Calculated properties

- Ti$_{4}$Fe$_{3}$Ni in Pmmm: r²SCAN shear modulus 75.2 GPa, Young's modulus (Y) 189 GPa, Poisson ratio (ν) 0.26, density ρ 6.54 g/cm^3, bulk modulus (K) 129 GPa, universal anisotropy index A^U 0.06
- Ti2FeB2 in P4/mbm: r²SCAN volume per atom 10.2 Å³/atom
- SnWO4 in P2/c: r²SCAN ΔE$_{f}$ -1.98 eV per atom [lab value: SnWO4 (phase not stated): formation enthalpy = -1163 kJ/mol, or -2.009 eV/atom (298 K)]
- FeRhSe$_{2}$ in P$\bar{4}$m2: r²SCAN ⟨μ$_{spin}$(Fe)⟩ including induced moments 3.02 μB
- Sc$_{5}$Si$_{2}$Sb in I4/mcm: r²SCAN per-atom electron population of the occupied Sb(5p) states 4.0, centre of gravity of the occupied Sb 5p states with respect to the Fermi energy -3.41 eV
- Sr$_{2}$Cu$_{3}$Si in Pmm2: r²SCAN σ$_{abs}$/V for a small spherical nanoparticle in water at λ = 400–700 nm 27 μm²/μm³, σ$_{abs}$/V for a small spherical nanoparticle in water at λ = 700–1350 nm 5.1 μm²/μm³
- Sc$_{5}$As$_{4}$Se in I4/m: r²SCAN ΔE$_{f}$ -1.69 eV per atom
- KCN in Cc: r2SCAN shifted to the HSE06 gap static index of refraction (electronic only) 1.47, high-frequency dielectric constant ε$_{∞}$ 2.15, index of refraction at 589 nm 1.48, Δn(λ → ∞) 0.086, Δn at 589 nm 0.090, Abbe number 55 [lab value: KCN (Fm-3m): refractive index = 1.41 (single crystal, at 589 nm, 298 K)]
- CaIrInSn in Amm2: r²SCAN calcium 3d density of states at the Fermi energy per eV per calcium atom 0.25, iridium 5d density of states at the Fermi energy per eV per iridium atom 0.42, indium 5s density of states at the Fermi energy per eV per indium atom 0.044, indium 5p density of states at the Fermi energy per eV per indium atom 0.35, tin 5s density of states at the Fermi energy per eV per tin atom 0.032, tin 5p density of states at the Fermi energy per eV per tin atom 0.38
- C$_{10}$H$_{9}$N in P2$_{1}$/c: r2SCAN+rVV10 mean Bader basin volume V$_{Bader}$ of C 10.3 Å³, mean Bader basin volume V$_{Bader}$ of H 6.4 Å³, mean Bader basin volume V$_{Bader}$ of N 16.8 Å³
- Pd$_{4}$In in C2/m: r²SCAN plasma energy ħω_p 4.69 eV, √⟨v_F²⟩ 6.34 ×10⁵ m/s, bulk resistivity × electron mean free path 15.2 ×10⁻¹⁶ Ω m², minimum plasma energy ħω_p 4.07 eV, largest principal plasma frequency 5.39 eV, resistivity scaling figure of merit ρλ for the best axis 11.7 ×10⁻¹⁶ Ω m²
- RbNpSbO$_{6}$ in Imma: r2SCAN shifted to the HSE06 gap energy at which direct absorption first reaches 1 per micrometre 3.76 eV, calculated excess of the optical onset over the energy gap 0.80 eV, energy at which direct absorption first reaches 10 per micrometre 3.96 eV, linear absorption coefficient (direct transitions, 589 nm) 0.00 per μm, ideal solar conversion efficiency of a 0.5 micron thick PV cell without phonon-assisted absorption 0.4 %
- C$_{5}$H$_{16}$CdCl$_{2}$O$_{9}$P$_{2}$ in P$\bar{1}$: r2SCAN+rVV10 C24 2.6 GPa, C25 2.2 GPa, C26 0.9 GPa, C34 -1.8 GPa, C35 0.2 GPa, C36 0.9 GPa
- MgCr$_{2}$Te$_{4}$ in Fd$\bar{3}$m: r2SCAN+rVV10 shifted to the HSE06 gap linear absorption coefficient (direct transitions, 589 nm) 28 per μm, ideal solar conversion efficiency of a 0.5 micron thick PV cell without phonon-assisted absorption 10.1 %
- FrK$_{4}$I$_{5}$ in Immm: r2SCAN shifted to the HSE06 gap with spin–orbit coupling static index of refraction (electronic only) 1.72, high-frequency dielectric constant ε$_{∞}$ 2.97, index of refraction at 589 nm 1.76, Δn(λ → ∞) 0.005, Δn at 589 nm 0.006, Abbe number 26
- HgUO$_{2}$(TeO$_{3}$)$_{2}$ in C2/m: HSE06 calculated VBM–CBM gap 3.87 eV